a free-standing (001) film of 6 cation layers cut from polar orthorhombic (Pca21) Hf0.5Zr0.5O2, polar axis c, Hf and Zr in alternate planes, with 2 HF taken up on each face per 26 Å² cell, faces named by its polarization as cut; HSE06 on r2SCAN+rVV10 geometries (remark: not checked against measurements; the film left that phase as it relaxed, and what it became depends on the search; rough, as the bare film leaves this phase); ΔE_ads per HF vs. the bare slab (exothermic if negative): -2.068 eV
vacuum-separated HfO₂ (001) slab containing 4 cation planes and constructed from the tetragonal structure (space group P42/nmc), indexed on a 3.6 × 3.6 × 5.2 Å cell, with 2 H2O taken up on each face per 25 Å² cell; PBEsol on r2SCAN+rVV10 geometries (remark: the same calculation in r2SCAN+rVV10 missed its lab check; the film left that phase as it relaxed, and what it became depends on the search); ΔE_ads per H₂O vs. the bare slab (exothermic if negative): -1.417 eV
a free-standing (011) film of 8 cation layers cut from polar orthorhombic (Pca21) ZrO2, polar axis c, with 3 H2O taken up on each face and 1 × (H⁺ taken off on the positive face and H⁺ added on the negative face) per 38 Å² cell; r2SCAN+rVV10 (remark: not checked against measurements; rough, as the bare film leaves this phase); reaction energy per cell of the bare film taking up H₂O (negative when exothermic): -7.866 eV